MgTiRhIn (space group F-43m) was studied in LDA, where its bulk modulus K equals 142 GPa. Hf$_4$CuGaC$_2$ (space group No. 187) was studied in PBEsol, where its bulk modulus K equals 151 GPa. Within PET-OMAD-S (machine-learned potential), SrVNO$_2$ (space group No. 46) is found to have a bulk modulus K of 117 GPa. Within SevenNet-l3i5 (machine-learned potential), La3PS2 (space group Immm) is found to have a bulk modulus K of 72 GPa.